Simulation summary

- Cl at the Σ5 (310)[001] symmetric tilt grain boundary in fcc Rh, substituting for Rh 0.4 Å from the boundary plane, one solute atom per 0.91 nm²: r2SCAN meta-GGA (remark: this method missed its lab check) ΔE_seg (bulk Rh substitutional reference, negative = exothermic segregation) -1.62 eV